Calculated properties

Task: estimate the r2SCAN+rVV10 result for the ligand transfer F* + TiCl4 → Cl* + TiFCl3, which hands Cl to a top La atom (originally bonded to 9 F; already with 1 Cl in place of as many F) on LaF3(0001) surface (lateral cell area of 1.33 nm²) (remark: other bonds change too).
Answer: d(Cl–La) of the new bond in the product 3.10 angstrom

Task: estimate the PBEsol on r2SCAN+rVV10 geometries result for a freestanding (001)-oriented Hf0.5Zr0.5O2 thin film 6 cation layers thick, cut from the ferroelectric orthorhombic Pca2_1 phase (polar axis c, Hf and Zr in alternate planes, 1×2 cell, with 2 × (OH⁻ added on the positive face and H⁺ added on the negative face), doped with 1 La for Hf and 1 F for O per 53 Å² cell, dopants in the outermost cation layer at the polarization's negative face) (remark: not checked against measurements).
Answer: La doping energy relative to hexagonal La2O3 and HF as reactants and monoclinic HfO2 and H2O as products -2.584 eV per La

Task: estimate the DFT-HSE06 result for an In_Zr center in baddeleyite (zirconia) (charge +1, spin 1, about C1 symmetry, nucleus: O with 2 Zr at 2.08 to 2.13 Å and 1 O at 2.32 Å, 2.98 Å from the atom with the most spin) (remark: a lower, rearranged state exists).
Answer: ¹⁷O isotropic hyperfine coupling constant -23.8 MHz, anisotropic part b of the ¹⁷O hyperfine interaction (A∥ = a_iso + 2b) -50.0 MHz, CQ(¹⁷O) -11.8 MHz, asymmetry of the EFG tensor 0.27, net unpaired spin inside the atomic Voronoi polyhedron 0.649 electrons and site-projected net spin of s character (PAW sphere) 0.011 electrons

Q: What does optB88-vdW//rev-vdW-DF2 give for the reaction SiIN(C(CH3)(NCH(CH3)2))(CH(CH3)2)* → iPr-amd* + SiI* on Co/Si-terminated CoSi2(110) (iPr-amd: N,N'-diisopropylacetamidinate) (remark: the same calculation in rev-vdW-DF2 missed its lab check; no saddle, as the path falls straight to the products)?
A: The energy barrier of the proposed pathway from the adsorbed reactant is 0.32 eV.

Q: What does RPBE//r2SCAN+rVV10 give for the ligand transfer F* + BCl3 → Cl* + BFCl2, which hands Cl to the added Hf atom (originally bonded to 6 F) on HfF4(100) with one added HfF4 unit (lateral cell area of 1.52 nm²) (remark: r2SCAN+rVV10 missed its lab check on barriers; a higher saddle may lie on the way; a more strongly bound state lies off this path)?
A: The overall activation energy with desorption included, taken as the largest climb from any state to a later one is 0.72 eV.

Task: estimate the DFT-r2SCAN result for an O atom (bonded to 2 In and 2 Zn; 3.07 Å from the defect) at two interstitial H from a split H2 (charge 0; as one H on metal and a hydroxyl; the metals nearest to either H are Zn at 1.7 Å, Zn at 2.0 Å, In at 2.5 Å, In at 2.6 Å and In at 2.6 Å) in amorphous In-Ga-Zn oxide (In:Ga:Zn = 5:1:3) (remark: not checked against measurements; a learned potential made the glass; with the core hole its sign may differ).
Answer: initial-state O 1s core-level binding energy shift relative to the O average in the defect-free film -0.19 eV and defect-induced initial-state shift in the O 1s binding energy of the same atom -0.12 eV

Q: What does ωB97M-V//ωB97X-D3(BJ) give for NbCl2F3 + HCl → NbCl3F2 + HF (gas-phase protonolysis) (remark: this method missed its lab check on transition metals' reaction enthalpies)?
A: The ΔH_rxn at 298 K is 30.1 kJ/mol, the reaction Gibbs free energy (T = 100 °C, p = 1 bar) is 34.9 kJ/mol, the reaction Gibbs free energy (T = 200 °C, p = 1 bar) is 36.2 kJ/mol, the reaction Gibbs free energy (T = 300 °C, p = 1 bar) is 37.5 kJ/mol and the reaction Gibbs free energy (T = 400 °C, p = 1 bar) is 38.7 kJ/mol.

Q: What does RPBE//rev-vdW-DF2 give for Al–ligand bond scission on Al-terminated NiAl(100) (Al(CH3CH(CH2)CH3)F2* → AlF2* + CH3CH(CH2)CH3*)?
A: The forward barrier Ea,fwd, referenced to the adsorbed reactant is 0.87 eV and the apparent activation energy relative to the gas-phase reactant is -0.87 eV.

Q: What does transition-state theory with Eckart tunneling on r2SCAN-D4//ωB97X-D3(BJ) give for W(NH2)3Cl2 + NH3 → W(NH2)4Cl + HCl (gas-phase protonolysis) (remark: the same calculation in ωB97M-V missed its lab check on rates; strong spin-orbit coupling is left out)?
A: The log10 k at 100 °C (high-pressure limit, k in cm³ molecule⁻¹ s⁻¹) is -17.4, the log10 k at 200 °C (high-pressure limit, k in cm³ molecule⁻¹ s⁻¹) is -15.9, the log10 k at 300 °C (high-pressure limit, k in cm³ molecule⁻¹ s⁻¹) is -15.2 and the log10 k at 400 °C (high-pressure limit, k in cm³ molecule⁻¹ s⁻¹) is -14.9.

Task: estimate the rev-vdW-DF2 result for the band of the rock of CH3 bonded to C (the highest in wavenumber of 3 such; 4 modes per cell) at the reacting site after the step O-H* + Mo(NtBu)2(NMe2)2 → O-Mo(NtBu)2(NMe2)* + HNMe2 on α-cristobalite SiO2(101) surface with 4.9 single silanol groups per nm² (lateral cell size 1.6 nm²) (remark: not checked against measurements; the product may have lower forms).
Answer: out-of-plane IR intensity per cell 18 km/mol

Task: estimate the rev-vdW-DF2 result for an AbA BcB CaC AbA BcB CaC homostructure of 6 MoSe2 layers (sites labeled bottom to top, uppercase for anions and lowercase for cations) (remark: not checked against measurements; sensitive to the choice of valence shells).
Answer: interlayer binding energy per unit area per interface 22.61 meV/Å^2

Task: estimate the r2SCAN+rVV10 result for Pt(MeCp)Me3 adsorbed on bare Ti(0001) (coverage 0.84 per nm², intact) (remark: partly dissociated, with a bond stretched by over 18%; the slab's magnetism is unchecked; the slab's magnetism is probably much exaggerated; at best metastable, as a reacted form is lower in r2SCAN+rVV10).
Answer: E_def(surface) 1.04 eV, molecular deformation energy on adsorption 5.07 eV, interaction energy between the deformed adsorbate and the deformed surface -9.38 eV and Ec^nl contribution to E_ads -0.95 eV

Task: estimate the PBE0-D3(BJ) on r2SCAN+rVV10 geometries result for the reaction Se-Se + H2O → Se-OH + H-Se of one molecule with one Se-Se bond in As2Se3 with an amorphous structure (at one 2.36 Å bond picked for a low product, with the attacked Se bonded to 1 Se and 1 As, and the leaving Se to 1 Se and 1 As at an angle of 108° to the bond) (remark: the same calculation in r2SCAN+rVV10 missed its lab check on reaction energies; a learned potential made the glass).
Answer: product-state energy with the free molecule plus empty glass as the zero of energy (negative = more stable) 0.94 eV

Task: estimate the PBEsol on rescaled r2SCAN geometries result for a free-standing 3.1 nm thick (111) film of TiSi2 [Fddd] (with a the shortest axis and c the longest, 50 atomic layers, both faces Si-terminated and cut 0.28 Å above the next Si layer) (remark: partly reconstructed from the ideal cut).
Answer: density of states at the Fermi level 0.429 states/(eV atom)

Q: What does binary-encounter-Bethe (BEB) theory on G0W0 levels//ωB97X-D3(BJ) give for gaseous W(CO)5(py) (name: pentacarbonyl(pyridine)tungsten) (remark: not checked against measurements)?
A: The total electron ionization cross section at 8 eV is 0.474 Å², the total electron ionization cross section at 10 eV is 1.86 Å², the total electron ionization cross section at 12 eV is 3.29 Å², the total electron ionization cross section at 15 eV is 5.89 Å², the total electron ionization cross section at 20 eV is 12.7 Å² and the total electron ionization cross section at 30 eV is 23.3 Å².

Q: What does rev-vdW-DF2 give for N(CH3)2 adsorbed on Pt(111)?
A: The nearest-neighbour N_ads–Pt_surf distance is 2.12 angstrom, the longest C–H bond in the adsorbed species is 1.11 angstrom and the d(C–N) in the adsorbate is 1.48 angstrom.

Q: What does DFT-HSE06 give for a Si dangling bond (backed by three Si, a centre of the Pb family) with Sb in place of the Si near the interface of SiO2 on Si(001), model 3 (0.9 Å deep in Si, measured from interface 1) (remark: one site in one model)?
A: The net spin moment, q = 0 is 0.00 μ_B, the shortest bond distance from the Sb atom, to a neighbouring Si, charge state 0 is 2.533 angstrom and the q_IAO(Sb), charge state 0 is 0.06 e.

Task: estimate the rev-vdW-DF2//r2SCAN+rVV10 result for the ligand transfer F* + HBr → Br* + HF, which hands Br to a top Ca atom (originally bonded to 7 F) on CaF2(111) surface (lateral cell area of 1.52 nm²) (remark: not checked against measurements).
Answer: energy of the separated products relative to the separated reactants -0.15 eV, E(adsorbed products) − E(separated reactants) -0.49 eV and E_des of the gaseous product 0.34 eV

Q: What does DD-r2SCAN give for Ga on Si's site in 3C-SiC [F-43m] (net spin 1 μB at charge 0 and 0 μB at charge -1)?
A: The mass-weighted displacement ΔQ between charge states 0 and -1 is 0.91 amu^½ Å and the largest atom displacement on changing charge state, 0/-1 is 0.08 angstrom.

Task: estimate the r2SCAN molecular dynamics result for one impact of a neutral 35 eV Ar atom on bare TiN(100) (incident along the normal, aimed at a point 0.1 Å from the middle of the widest gap between the top atoms, on a line that passes 1.40 Å from N at the top and 1.58 Å from N at the top, slab at 0 K, at the moment of the greatest force on the projectile) (remark: one trajectory, not a mean).
Answer: net force on the projectile 26.2 eV/Å, rNN(projectile–Ti) 1.76 angstrom, projectile depth below the topmost host atom (negative if above) -0.73 angstrom and instantaneous projectile kinetic energy 14.38 eV

Q: What does PBE0-D3(BJ)/SMD//B3LYP-D4 give for the aqueous cleavage of the Ge-Ge bond of Ge(OH)2F-GeH3 (a cluster model of germanium) by HF (3 further explicit waters, etchant at 1 mol/L, associative path) (remark: this method missed its lab check; ωB97M-V's barriers for Ge and SiGe are far above those from measured etch rates)?
A: The activation free energy at 25 °C (largest rise from the reactants or any earlier minimum) is 170.7 kJ/mol and the lg(k/s⁻¹) per bond from Eyring theory at 25 °C and c(etchant) = 1 mol/L is -17.1.

Task: estimate the LAK on r2SCAN geometries result for an O atom (bonded to 3 In; to 4 In without the defect; 2.45 Å from the defect) at interstitial H (charge +1; as a hydroxyl; nearest metals In at 2.6 Å, In at 2.6 Å, In at 2.6 Å, Ga at 2.7 Å and In at 2.8 Å) in amorphous oxide with a metal composition of In:Ga:Zn = 3:1:1 (remark: such values missed their lab check; a learned potential made the glass; includes a lasting rearrangement of the glass).
Answer: ¹⁷O quadrupolar coupling constant C_Q 3.91 MHz

Task: estimate the DD-r2SCAN result for H_i-Si_Al in alpha-alumina [R-3c, rhombohedral] (spin magnetic moments of 1 and 0 μB in charge states +1 and 0, respectively, metastable in charge state 0) (remark: one charge is never the lowest (negative U); such barriers missed their lab check, and real ones can be far lower).
Answer: classical barrier for electron capture at charge state +1 (configuration-coordinate diagram) 0.50 eV, Eb (Marcus), electron capture, q = +1 0.33 eV, height of the crossing point above the initial-state minimum in the configuration coordinate diagram, hole capture at q = 0 1.09 eV and ΔEb for h⁺ capture (Marcus), initial charge state 0 0.86 eV

Task: estimate the RPBE on r2SCAN geometries result for magnesium diffusion via vacancies in rhodium aluminide [Pm-3m, cubic] (replacing rhodium, with a rhodium-site vacancy as its partner) (remark: the same calculation in r2SCAN missed its lab check; an upper bound).
Answer: activation energy of diffusion at a fixed vacancy concentration 3.13 eV